Simulation summary

La₆Ge₃I₅ in C2/m, #12; r2SCAN+rVV10; formation enthalpy: -1.45 eV per atom
ZrGeTeSe₃ in Cmc2₁, #36; r2SCAN+rVV10; a-axis electron effective mass: 0.29 m_e; electron effective mass along the b axis: 0.66 m_e; electron effective mass along c: 0.98 m_e
CaLaAu4Zn2 in P4/mmm; r2SCAN meta-GGA; formation enthalpy: -0.55 eV per atom
Pd4Pt2Ag in R-3m; r2SCAN meta-GGA; mean Bader basin volume V_Bader of Pd: 14.9 Å^3; mean Bader basin volume V_Bader of Pt: 16.2 Å^3; mean Bader basin volume V_Bader of Ag: 15.2 Å^3
Ir₃HfMg₂ in Cmmm, #65; r2SCAN meta-GGA; Hf-5d N(EF) per eV per Hf atom: 0.23; Ir-5d N(EF) per eV per Ir atom: 0.23
C₁₂H₁₆N₆NiO₂S₂ in P1̄, #2; r2SCAN+rVV10; energy above the ground-state hull: 201 meV/atom; cohesive energy: 4.67 eV per atom; theoretical density: 1.65 g/cm³
CdCeK₂S₄ in P2/m, #10; HSE06 hybrid DFT; computed bandgap: 1.87 eV
Ni₂BaSi₂ in I4/mmm, #139; r2SCAN meta-GGA; interband imaginary permittivity ε″ at 3 eV: 6.9; interband imaginary permittivity ε″ at 5 eV: 8.0
K3B3O4(OH)4·2H2O in Cmc21; r2SCAN meta-GGA; VB1–VB2 splitting: 0.00 eV
TaNiO₄ in I4₁md, #109; r2SCAN+U; Ni atomic magnetic moment μ(Ni): 1.17 Bohr magnetons
InPd₆Ta in P4/mmm, #123; r2SCAN meta-GGA; reflectance (λ = 450 nm): 62 %; reflectance (λ = 550 nm): 66 %; reflectance (λ = 633 nm): 60 %; reflectance (λ = 650 nm): 61 %
SnLaSb₃ in Pbcm, #57; r2SCAN+rVV10; number of electrons in occupied 5p states per Sn atom: 2.1; number of electrons in occupied 5s states per Sb atom: 1.7; centroid of the occupied Sb 5s PDOS (EF = 0): -9.18 eV; number of electrons in occupied 5p states per Sb atom: 3.3; centroid of the occupied Sb 5p PDOS (EF = 0): -2.69 eV